compound & case & functional & remark & X-ray absorption onset E_onset at the O K edge (0.25 Mb criterion) [eV] & O K-edge XAS centroid (528–548 eV) [eV] & O K-edge XAS peak position (1st of 2 peaks) [eV] & O K-edge XAS peak position (peak 2 of 2) [eV] \\
\hline
InGaZnO4 quenched into the amorphous state at 270 K ps⁻¹ & O atom (neighbours Zn at 1.87 Å (which has 4 O), Zn at 1.98 Å (5 O), In at 2.08 Å (6 O), In at 2.22 Å (6 O)), no defects, quench #3, broadening = 1 eV, energy calibrated to expt. ZnO peak & LAK with a full core hole on r2SCAN geometries & such values missed their lab check; a learned potential made the glass & 532.20 & 538.74 & 534.6 & 538.2 \\